Computed values

| Formula | Theory | Remark | Result |
|---|---|---|---|
| Cu2O(111) [Pn-3m]/BaHCl(001) [P4/nmm] | r2SCAN+rVV10 | - | work of separation per unit area 0.734 J/m²; shortest film–substrate distance 2.17 Å; interface dipole 0.564 eV |
| Cu3Au(100) [Pm-3m]/NaHF2(01-12) [R-3m] | r2SCAN+rVV10 | this method failed a lab check: work of separation | work of separation per unit area 0.343 J/m² |
| ZnTiO3(0001) [R-3]/KNdTe2(10-14) [R-3m] | r2SCAN+rVV10 | - | work of separation per unit area 1.03 J/m²; shortest film–substrate distance 2.41 Å; interface dipole -0.157 eV |
| RbI(100) [Fm-3m]/ZnS(110) [F-43m] | r2SCAN+rVV10 | - | work of separation per unit area 0.252 J/m²; shortest film–substrate distance 2.78 Å; interface dipole -0.896 eV |
| rock salt-structured VC(001)/Cr(110) interface | r2SCAN+rVV10 | - | interface separation energy 3.40 J/m²; W_adh (upper limit 2 × metal surface energy) 3.40 J/m²; angle of contact 85.1 °; interface spacing 1.52 Å |
| rock salt-structured BaO(110)/Pd(111) interface | r2SCAN+rVV10 | this method failed a lab check: a work of adhesion's change between two substrates | interface separation energy 1.43 J/m²; W_adh (upper limit 2 × metal surface energy) 1.43 J/m²; angle of contact 104 ° |
| MoC(10-10) [P-6m2]/TiC(100) [Fm-3m] | r2SCAN+rVV10 | - | work of separation per unit area 3.46 J/m²; shortest film–substrate distance 1.48 Å; work function difference (MoC minus TiC) 0.687 eV |
| BP(110) [F-43m]/CsCl(110) [Pm-3m] | r2SCAN+rVV10 | - | work of separation per unit area 0.249 J/m²; shortest film–substrate distance 3.53 Å; interface dipole 0.597 eV |